Task: estimate the RPBE on rescaled PBEsol geometries result for triangle-shaped islands containing 6 Ti adatoms each on a (0001) terrace of hexagonal Ti [P6$_{3}$/mmc, hexagonal] (one monolayer in height, in registry with no stacking fault, not reconstructed, 6×6 periodic cell, perimeter of type A steps (square microfacets) for one and type B steps (triangular microfacets) for the other) (remark: not checked against measurements; includes the corners and the periodic images).
Answer: energy of the A-step island minus the B-step island's 156 meV and energy of the A-step island minus the B-step island's (per atomic spacing of perimeter) 15.0 meV